Within r2SCAN, monoclinic Al3InP2SbAs [Cm, #8] is found to have an average distance from As to its 4 nearest neighbors of 2.468 angstrom and an average distance from Sb to its 4 nearest neighbors of 2.656 angstrom.